Formula; Case; Theory; Remark; Result
clean (10-10) facet of GaN; ordered monolayer of the alcohol C4H10O (R-OH → RO* + H*, R = butyl, H* on a surface anion), packing density 4.06 molecules/nm², 2 per supercell; BEEF-vdW on rev-vdW-DF2 geometries; not checked against measurements; energy of reaction per attached molecule starting from the unfunctionalised substrate and the gas (negative if downhill) -2.41 eV
clean (110) facet of RuAl; ordered monolayer of the carboxylic acid C7H6O2 (R-COOH → RCOO* + ½ H2, R = phenyl), packing density 3.19 molecules/nm², 2 per supercell; rev-vdW-DF2; "not checked against measurements; r2SCAN+rVV10's magnetism here may be an artefact; a carboxylate has bent over, and binds through its carbon too; a ring has leant over, and binds through its carbons"; "energy of reaction per attached molecule starting from the unfunctionalised substrate and the gas (negative if downhill) -1.82 eV; SAM formation energy per area vs the unfunctionalized surface and gas-phase precursor (favorable when negative) -5.8 eV/nm²"
clean (100) facet of ZrN; ordered monolayer of the amine C18H39N (R-NH2 → RNH2*, R = octadecyl), packing density 3.82 molecules/nm², 2 per supercell; rev-vdW-DF2; not checked against measurements; "energy of reaction per attached molecule starting from the unfunctionalised substrate and the gas (negative if downhill) -2.44 eV; SAM formation energy per area vs the unfunctionalized surface and gas-phase precursor (favorable when negative) -9.3 eV/nm²; work function of the bare surface 2.72 eV"
bare Ta(110) surface; ordered monolayer of the sulfonic acid C10H5F17O3S (R-SO3H → RSO3* + ½ H2, R = 1H,1H,2H,2H-perfluorodecyl), packing density 3.26 molecules/nm², 1 per supercell; optB88-vdW on rev-vdW-DF2 geometries; not checked against measurements; energy of reaction per attached molecule starting from the unfunctionalised substrate and the gas (negative if downhill) -3.83 eV
bare wurtzite ZnO(10-10); ordered monolayer of the carboxylic acid C5H10O2 (R-COOH → RCOO* + H*, R = butyl, H* on a surface anion), packing density 4.47 molecules/nm², 3 per supercell; BEEF-vdW on rev-vdW-DF2 geometries; not checked against measurements; energy of reaction per attached molecule starting from the unfunctionalised substrate and the gas (negative if downhill) -2.00 eV
bare rutile GeO2(110); ordered monolayer of the carboxylic acid C19H38O2 (R-COOH → RCOO* + H*, R = octadecyl, H* on a surface anion), 2.8 molecules per nm², 1 per cell; rev-vdW-DF2; "not checked against measurements; sensitive to the slab's thickness"; "energy of reaction per attached molecule starting from the unfunctionalised substrate and the gas (negative if downhill) -3.40 eV; SAM formation energy per area vs the unfunctionalized surface and gas-phase precursor (favorable when negative) -9.5 eV/nm²"
bare Al(111); ordered monolayer of the carboxylic acid C12H24O2 (R-COOH → RCOO* + ½ H2, R = undecyl), 3.63 molecules per nm², 1 per cell; r2SCAN+rVV10 on rev-vdW-DF2 geometries; "not checked against measurements; a thicker slab binds a little more weakly"; energy of reaction per attached molecule starting from the unfunctionalised substrate and the gas (negative if downhill) -2.59 eV
bare Ir(111) surface; ordered monolayer of the carboxylic acid C7HF5O2 (R-COOH → RCOO* + ½ H2, R = pentafluorophenyl), packing density 3.14 molecules/nm², 2 per supercell; BEEF-vdW on rev-vdW-DF2 geometries; "not checked against measurements; a thicker slab probably binds a little more strongly"; energy of reaction per attached molecule starting from the unfunctionalised substrate and the gas (negative if downhill) -0.75 eV
bare Rh(111) surface; ordered monolayer of the phosphonic acid C11H25O3P (R-PO(OH)2 → RPO3H* + ½ H2, R = undecyl), packing density 4.6 molecules/nm², 2 per supercell; BEEF-vdW on rev-vdW-DF2 geometries; not checked against measurements; "energy of reaction per attached molecule starting from the unfunctionalised substrate and the gas (negative if downhill) -1.68 eV; work function of the bare surface 5.36 eV"
clean (110) facet of RuO2; ordered monolayer of the amine C8H19N (R-NH2 → RNH2*, R = octyl), packing density 3.4 molecules/nm², 2 per supercell; rev-vdW-DF2; "not checked against measurements; r2SCAN+rVV10's magnetism here may be an artefact; without spin, though the layer may be magnetic"; "energy of reaction per attached molecule starting from the unfunctionalised substrate and the gas (negative if downhill) -2.48 eV; SAM formation energy per area vs the unfunctionalized surface and gas-phase precursor (favorable when negative) -8.4 eV/nm²"
bare Ag(111) surface; ordered monolayer of the alkyne C20H38 (R-C≡CH → RCC* + ½ H2, R = octadecyl), packing density 4.63 molecules/nm², 1 per supercell; optB88-vdW on rev-vdW-DF2 geometries; not checked against measurements; energy of reaction per attached molecule starting from the unfunctionalised substrate and the gas (negative if downhill) -2.16 eV
bare Cu(100) surface; ordered monolayer of the alcohol C18H38O (R-OH → RO* + ½ H2, R = octadecyl), packing density 4.51 molecules/nm², 2 per supercell; rev-vdW-DF2; not checked against measurements; "energy of reaction per attached molecule starting from the unfunctionalised substrate and the gas (negative if downhill) -1.89 eV; SAM formation energy per area vs the unfunctionalized surface and gas-phase precursor (favorable when negative) -8.5 eV/nm²; work function of the bare surface 4.81 eV"
bare Ni(111) surface; ordered monolayer of the sulfonic acid C12H26O3S (R-SO3H → RSO3* + ½ H2, R = dodecyl), packing density 3.85 molecules/nm², 1 per supercell; rev-vdW-DF2; not checked against measurements; "energy of reaction per attached molecule starting from the unfunctionalised substrate and the gas (negative if downhill) -1.90 eV; SAM formation energy per area vs the unfunctionalized surface and gas-phase precursor (favorable when negative) -7.3 eV/nm²; work function of the bare surface 5.37 eV"
clean (100) facet of TiN; ordered monolayer of the sulfonic acid C8H18O3S (R-SO3H → RSO3* + ½ H2, R = octyl), packing density 4.48 molecules/nm², 2 per supercell; rev-vdW-DF2; not checked against measurements; "energy of reaction per attached molecule starting from the unfunctionalised substrate and the gas (negative if downhill) -3.19 eV; SAM formation energy per area vs the unfunctionalized surface and gas-phase precursor (favorable when negative) -14.3 eV/nm²; work function of the bare surface 3.19 eV"
bare NiAl(110); ordered monolayer of the thiol C11H24S (R-SH → RS* + ½ H2, R = undecyl), 4.33 molecules per nm², 1 per cell; r2SCAN+rVV10 on rev-vdW-DF2 geometries; not checked against measurements; "energy of reaction per attached molecule starting from the unfunctionalised substrate and the gas (negative if downhill) -2.06 eV; work function of the bare surface 4.90 eV"
clean hexagonal La2O3(0001); ordered monolayer of the thiol C6H6S (R-SH → RS* + H*, R = phenyl, H* on a surface anion), packing density 2.99 molecules/nm², 2 per supercell; BEEF-vdW on rev-vdW-DF2 geometries; "not checked against measurements; includes a rearrangement of the surface"; energy of reaction per attached molecule starting from the unfunctionalised substrate and the gas (negative if downhill) -1.08 eV
bare Nb(110) surface; ordered monolayer of the carboxylic acid C13H26O2 (R-COOH → RCOO* + ½ H2, R = dodecyl), packing density 3.72 molecules/nm², 2 per supercell; optB88-vdW on rev-vdW-DF2 geometries; "not checked against measurements; a carboxylate has bent over, and binds through its carbon too"; energy of reaction per attached molecule starting from the unfunctionalised substrate and the gas (negative if downhill) -4.63 eV
bare Ru(0001) surface; ordered monolayer of C6H6O (R-OH → RO* + ½ H2, R = phenyl), packing density 3.97 molecules/nm², 2 per supercell; r2SCAN+rVV10 on rev-vdW-DF2 geometries; "not checked against measurements; a ring has leant over, and binds through its carbons"; energy of reaction per attached molecule starting from the unfunctionalised substrate and the gas (negative if downhill) -1.87 eV
bare Pt(111) surface; ordered monolayer of the carboxylic acid C7H6O2 (R-COOH → RCOO* + ½ H2, R = phenyl), packing density 3.75 molecules/nm², 1 per supercell; optB88-vdW on rev-vdW-DF2 geometries; not checked against measurements; energy of reaction per attached molecule starting from the unfunctionalised substrate and the gas (negative if downhill) -0.68 eV
adsorbate-free rutile-type TiO2(110); ordered monolayer of the carboxylic acid C19H38O2 (R-COOH → RCOO* + H*, R = octadecyl, H* on a surface anion), packing density 3.49 molecules/nm², 2 per supercell; rev-vdW-DF2; "not checked against measurements; sensitive to the slab's thickness"; "energy of reaction per attached molecule starting from the unfunctionalised substrate and the gas (negative if downhill) -3.02 eV; SAM formation energy per area vs the unfunctionalized surface and gas-phase precursor (favorable when negative) -10.5 eV/nm²"
pristine (-111) facet of monoclinic-phase ZrO2; ordered monolayer of C6H6O (R-OH → RO* + H*, R = phenyl, H* on a surface anion), packing density 2.25 molecules/nm², 1 per supercell; rev-vdW-DF2; not checked against measurements; "energy of reaction per attached molecule starting from the unfunctionalised substrate and the gas (negative if downhill) -2.00 eV; SAM formation energy per area vs the unfunctionalized surface and gas-phase precursor (favorable when negative) -4.5 eV/nm²"
uncovered β-Ga2O3 (010) surface; ordered monolayer of the amine C6H7N (R-NH2 → RNH2*, R = phenyl), packing density 2.91 molecules/nm², 2 per supercell; BEEF-vdW on rev-vdW-DF2 geometries; "not checked against measurements; the uncoated surface has a lower, rebuilt form"; energy of reaction per attached molecule starting from the unfunctionalised substrate and the gas (negative if downhill) -1.39 eV
bare α-Al2O3(1-102) slab; ordered monolayer of the amine C6H7N (R-NH2 → RNH2*, R = phenyl), packing density 2.74 molecules/nm², 2 per supercell; r2SCAN+rVV10 on rev-vdW-DF2 geometries; not checked against measurements; energy of reaction per attached molecule starting from the unfunctionalised substrate and the gas (negative if downhill) -2.03 eV
bare Co(0001) surface; ordered monolayer of the phosphonic acid C10H6F17O3P (R-PO(OH)2 → RPO3* + H2, R = 1H,1H,2H,2H-perfluorodecyl), packing density 3.81 molecules/nm², 2 per supercell; rev-vdW-DF2; not checked against measurements; "energy of reaction per attached molecule starting from the unfunctionalised substrate and the gas (negative if downhill) -1.97 eV; SAM formation energy per area vs the unfunctionalized surface and gas-phase precursor (favorable when negative) -7.5 eV/nm²; work function of the bare surface 5.23 eV"
clean (10-10) facet of AlN; ordered monolayer of the thiol C12H10S (R-SH → RS* + H*, R = biphenyl-4-yl, H* on a surface anion), packing density 4.32 molecules/nm², 2 per supercell; optB88-vdW on rev-vdW-DF2 geometries; not checked against measurements; energy of reaction per attached molecule starting from the unfunctionalised substrate and the gas (negative if downhill) -3.91 eV
adsorbate-free rutile-type SnO2(110); ordered monolayer of the phosphonic acid C10H6F17O3P (R-PO(OH)2 → RPO3H* + H*, R = 1H,1H,2H,2H-perfluorodecyl, H* on a surface anion), packing density 1.86 molecules/nm², 2 per supercell; BEEF-vdW on rev-vdW-DF2 geometries; "not checked against measurements; sensitive to the slab's thickness; protons moved, so the layer isn't quite the equation's product"; energy of reaction per attached molecule starting from the unfunctionalised substrate and the gas (negative if downhill) -3.90 eV
bare Re(0001) surface; ordered monolayer of the amine C10H6F17N (R-NH2 → RNH2*, R = 1H,1H,2H,2H-perfluorodecyl), packing density 3.05 molecules/nm², 1 per supercell; r2SCAN+rVV10 on rev-vdW-DF2 geometries; not checked against measurements; "energy of reaction per attached molecule starting from the unfunctionalised substrate and the gas (negative if downhill) -2.04 eV; work function of the bare surface 5.17 eV"
bare (0001) surface of θ-TaN ending in an Ta layer; ordered monolayer of the amine C6H7N (R-NH2 → RNH2*, R = phenyl), packing density 3.84 molecules/nm², 2 per supercell; r2SCAN+rVV10 on rev-vdW-DF2 geometries; "not checked against measurements; the uncoated surface has a lower, rebuilt form; a ring has leant over, and binds through its carbons"; energy of reaction per attached molecule starting from the unfunctionalised substrate and the gas (negative if downhill) -2.61 eV
bare tetragonal SrTiO3(001), TiO2-ended; ordered monolayer of the thiol C18H38S (R-SH → RS* + H*, R = octadecyl, H* on a surface anion), packing density 4.95 molecules/nm², 3 per supercell; r2SCAN+rVV10 on rev-vdW-DF2 geometries; "not checked against measurements; protons moved, so the layer isn't quite the equation's product"; energy of reaction per attached molecule starting from the unfunctionalised substrate and the gas (negative if downhill) -2.70 eV
bare Pd(111) surface; ordered monolayer of the amine C10H6F17N (R-NH2 → RNH2*, R = 1H,1H,2H,2H-perfluorodecyl), packing density 3.81 molecules/nm², 1 per supercell; r2SCAN+rVV10 on rev-vdW-DF2 geometries; "not checked against measurements; r2SCAN+rVV10's magnetism here may be an artefact"; "energy of reaction per attached molecule starting from the unfunctionalised substrate and the gas (negative if downhill) -2.00 eV; work function of the bare surface 5.35 eV"
hydroxylated (-111) surface of monoclinic HfO2, with 2.3 terminal and 2.3 bridging OH per square nanometre; ordered monolayer of the aminosilane C16H37NSi (O-H* + R-SiMe2(NMe2) → O-SiMe2R* + HNMe2, R = dodecyl), packing density 2.29 molecules/nm², 1 per supercell; optB88-vdW on rev-vdW-DF2 geometries; not checked against measurements; energy of reaction per attached molecule starting from the unfunctionalised substrate and the gas (negative if downhill) -2.33 eV
clean (100) facet of TiC; ordered monolayer of the carboxylic acid C5H10O2 (R-COOH → RCOO* + ½ H2, R = butyl), packing density 5.36 molecules/nm², 1 per supercell; BEEF-vdW on rev-vdW-DF2 geometries; not checked against measurements; "energy of reaction per attached molecule starting from the unfunctionalised substrate and the gas (negative if downhill) -0.89 eV; work function of the bare surface 4.64 eV"